| Compound | Case | Method | Remark | Result |
|---|---|---|---|---|
| a-Sn-Zn-O (Sn:Zn = 1:1) containing an H_i defect | 155-atom supercell, sample 2, E_F at the CBM, referenced to ½H2 | HISS | a learned potential made the glass; not checked against measurements; corrected for the glass's own relaxation | E_form at the most stable site (q = -1, hydride only for q = -1) 0.03 eV |
| a-In-Si-O (In:Si = 14:1) containing an H_i defect | mean across samples, E_F at CBM, reservoir ½H2 | HISS | a learned potential made the glass; not checked against measurements | formation energy at the most stable site in charge state +1 -1.26 eV; E_form at the most stable site (q = -1, hydride only for q = -1) 0.70 eV |
| interstitial H in amorphous In-Ga-Zn oxide (In:Ga:Zn = 5:1:3) | 168-atom sample no. 3, Fermi level at the conduction band minimum, against ½H2 | HISS | a learned potential made the glass; not checked against measurements; includes a lasting rearrangement of the glass | minimum formation energy across sites in the -1 charge state (O–H configuration with two electrons trapped nearby) 0.57 eV |
| interstitial hydrogen in amorphous indium tin zinc oxide (In:Sn:Zn = 4:1:1) | mean across samples, E_F at CBM, reservoir ½H2 | DD-PBE0 | a learned potential made the glass; not checked against measurements | formation energy at the most stable site in charge state +1 -1.30 eV; E_form at the most stable site (q = -1, hydride only for q = -1) 0.82 eV |
| a-In-Sn-O (In:Sn = 5:1) containing an H_i defect | 155-atom supercell, sample 1, E_F at the CBM, referenced to ½H2 | HISS | a learned potential made the glass; not checked against measurements; includes a lasting rearrangement of the glass | minimum formation energy across sites in the -1 charge state (O–H configuration with two electrons trapped nearby) 0.32 eV |
| a-Ga-Zn-O (Ga:Zn = 5:1) containing an H_i defect | 174-atom supercell, sample 7, E_F at the CBM, referenced to ½H2 | HSE06 | a learned potential made the glass; not checked against measurements | formation energy at the most stable site in charge state +1 -0.11 eV |
| H interstitial in amorphous In-Ga-Sn-Zn-O with atomic ratio In:Ga:Sn:Zn = 2:1:1:2 | 145-atom supercell, sample 6, E_F at the CBM, referenced to ½H2 | HSE06 | a learned potential made the glass; not checked against measurements | formation energy at the most stable site in charge state +1 -1.52 eV; E_form at the most stable site (q = -1, hydride only for q = -1) 0.88 eV |
| interstitial hydrogen in amorphous indium gallium zinc oxide (In:Ga:Zn = 3:2:1) | 174-atom supercell, sample 3, E_F at the CBM, referenced to ½H2 | HISS | a learned potential made the glass; not checked against measurements; includes a lasting rearrangement of the glass | minimum formation energy across sites in the -1 charge state (O–H configuration with two electrons trapped nearby) 0.19 eV |
| interstitial H in amorphous In-Si-Zn oxide (In:Si:Zn = 3:1:2) | 145-atom sample no. 4, Fermi level at the conduction band minimum, against ½H2 | DD-PBE0 | a learned potential made the glass; not checked against measurements | formation energy at the most stable site in charge state +1 -0.51 eV; E_form at the most stable site (q = -1, hydride only for q = -1) 0.02 eV |
| interstitial H in amorphous In-Sn-Zn oxide (In:Sn:Zn = 1:1:1) | 150-atom sample no. 1, Fermi level at the conduction band minimum, against ½H2 | HISS | a learned potential made the glass; not checked against measurements; includes a lasting rearrangement of the glass | minimum formation energy across sites in the -1 charge state (O–H configuration with two electrons trapped nearby) 0.07 eV |